Simulation summary

At the PBEsol at r2SCAN's lattice level, a nearest-neighbor O(i)–Si(Zr) pair in m-ZrO2 (charge -2, at a 3-fold site of O, C1 symmetry, local vibrational mode: the highest of 3, mainly a stretch of O-Si) (remark: its lab check passed, but had no case like this) shows a harmonic vibrational frequency (72-site supercell, single k-point) of 955 1/cm.
At the r2SCAN+rVV10 level, the reaction SiH2Cl2(g) + NH2* → NH(SiH2Cl)* + HCl(g) (exchange with a surface group; the two bonds swap partners) at a surface Al atom on otherwise clean AlN(10-10) (adsorbate on an adjacent N: H, cell area: 1.23 nm²) (remark: not checked against measurements; the reference surface relaxed to a lower form; the surface rearranged as it relaxed) shows an E_ads before reaction (negative = bound) of -3.27 eV and a net energy change from isolated reactants to isolated products of -0.04 eV.
At the LC-ωPBE-D3(BJ)/SMD//B3LYP-D4 level, aqueous hydrolysis of the silicon–nitrogen bond by H2O in silicon nitride modeled as the SiF3-NHSiF3 cluster (model with 3 extra explicit waters, reacting associatively in pure water) (remark: this method missed its lab check; the change with temperature is unreliable; ωB97M-V's Si-N barriers are far below those from measured etch rates) shows a log10 of the reaction rate per bond in 1/s from the Eyring equation for pure water at 80 °C of 7.8 and a log10 of the reaction rate per bond in 1/s from the Eyring equation for pure water at 160 °C of 7.3.
At the PBEsol level, the band of the bend of NH bonded to two Si (the higher in wavenumber of 2 such; 3 modes per cell) at the reacting site before the step N-H* + HfI4 → N-HfI3* + HI on β-Si3N4(0001) with 6.0 NH2 and 6.0 NH per nm² (1.5 nm² cell) (remark: not checked against measurements) shows an I_IR per cell (E ⊥ surface) of 32 km/mol.
According to RPBE + transition-state theory with a kT/h prefactor, a normal Ga-O bond in the near-interface region of Al2SiO5 on GaN(0001) (0.1 Å into the amorphous Al2SiO5 from interface 1, the Ga face, (0001), of GaN against Al2SiO5, total charge 0, reaction: Ga-O + H2 → Ga-H + H-O) (remark: one path at one site in one model; not checked against measurements) has a log10 of the ZPE-corrected forward rate constant in s⁻¹ at 125 °C of -3.1 and a log10 of the ZPE-corrected forward rate constant in s⁻¹ at 400 °C of 3.6.
According to r2SCAN+rVV10, hexafluoroacetylacetone (enol) adsorbed on GaN(0001), with OH on three in four of the top Ga atoms and H2O on the rest (coverage 0.95 per nm², reacted: split into C5HO2F6 (unbound) and H (on O), 1 O-H bond opened) (remark: not checked against measurements; the slab has an unscreened polarization field; the surface is metastable, as it has a lower form; other products may be lower) has an adsorption energy with surface reaction, referenced to the gas-phase molecule (exothermic negative) of -1.02 eV.
According to HSE06 on r2SCAN geometries, a Ga atom (bonded to 4 O at 1.86 to 1.90 Å) in amorphous Ga-Zn oxide (Ga:Zn = 2:1) (defect-free, quenched sample 8) (remark: such values missed their lab check; a learned potential made the glass) has a ⁷¹Ga QCC (C_Q) of 18.7 MHz.
According to harmonic transition-state theory on optB88-vdW//rev-vdW-DF2, the splitting of surface-bound Al(CH3)2Cl into adsorbed Al(CH3)2 and one chlorine adatom on the aluminum-terminated (110) face of Al3Ta precovered with 5.7 iodine atoms per square nanometer (slab area 1.4 × 10⁻¹⁴ cm² per cell) (remark: the same calculation in rev-vdW-DF2 missed its lab check on clean surfaces' barriers; the layer rearranges into a higher form than its reference, and a lower one may exist; may be too fast, as any rise to the separated fragments isn't counted) has a log₁₀ of the forward rate constant k_f (s⁻¹) at 200 °C of 5.3, a log₁₀ of the forward rate constant k_f (s⁻¹) at 300 °C of 6.5 and a log₁₀ of the forward rate constant k_f (s⁻¹) at 400 °C of 7.3.
At the HSE06 level, a Ga-site vacancy close to the HfO2/GaAs(110) interface (5.0 Å into the GaAs from interface 2, lower (110) GaAs surface against HfO2, 4 As nearest neighbours) (remark: one site in one model; a metastable level; a broken-symmetry spin state; this method missed its lab check) shows a -1/-2 CTL relative to the GaAs VBM of 0.36 eV, a distance below the GaAs CBM of the Fermi level at which charge states -1 and -2 have equal formation energy of 0.89 eV, a trap energy E_T − E_V for the -1/-2 transition, with respect to the a-HfO2 valence band of 3.52 eV and a CTL (-1/-2) depth below the a-HfO2 CBM of 2.03 eV.
At the PBEsol level, polar orthorhombic (Pca21) ZrO2 with 12.5% Ce on the cation sites, the dopants filling adjacent cation planes in turn, normal to the a axis (unstrained Zr28Ce4O64 supercell) (remark: not checked against measurements) shows an arithmetic mean of the Voigt and Reuss bulk moduli of 199 GPa and a polycrystalline shear modulus in the Hill approximation of 95 GPa.
At the HSE06 on r2SCAN geometries level, an extra Ag atom in amorphous silicon oxycarbide with 9% C and no H (charge -1, Fermi level at mid-gap, mean over cells' lowest sites) (remark: not checked against measurements; the glass is a bond-switching model) shows an E_sol (ref. free Ag atom) of 0.57 eV.
According to r2SCAN on HSE06 geometries, a nearest-neighbor Ga(Al)–C(O) pair in α-Al2O3 (spin-1/2 center with charge -1 and roughly C1 symmetry) has a summed spin population Σρ(Al) of 0.08 electrons, a summed spin population Σρ(C) of 0.74 electrons, a summed spin population Σρ(Ga) of 0.01 electrons and a summed spin population Σρ(O) of 0.17 electrons.